{"formula": "MoO2Br2(ads) → MoOBr2(ads) + O(ads) on Mo(321) at a CO precoverage of 7.2 nm⁻²", "case": "surface cell area 1.11 nm²", "xc": "rev-vdW-DF2", "remark": "the layer rearranges into a higher form than its reference, and a lower one may exist", "Mo-O distance in the transition state (breaking bond) [Å]": 2.58, "magnitude of the transition state's imaginary frequency (rigid slab) [cm-1]": 116, "net Bader charge on the adsorbate in the transition state [e]": -2.18, "zero-point correction to the forward barrier [eV]": -0.02}
{"formula": "bare (1-102) surface of α-Al2O3", "case": "etch step *Al + *OH + HF(g) → *Al-F + H2O(g) (HF turning OH into H2O; once the site has reacted with 1 HF), 1.22 nm² surface cell", "xc": "transition-state theory on RPBE//r2SCAN+rVV10", "remark": "not checked against measurements; a lower path may exist; the products lie above the transition state", "log10 of the rate of crossing the barrier in s⁻¹ (from the gas at 1 Torr, per free site, 600 °C)": 2.6, "log10 of the rate constant of crossing the barrier in s⁻¹ (from the adsorbed state, 25 °C)": -0.4, "log10 of the rate constant of crossing the barrier in s⁻¹ (from the adsorbed state, 250 °C)": 5.5, "log10 of the rate constant of crossing the barrier in s⁻¹ (from the adsorbed state, 600 °C)": 8.7}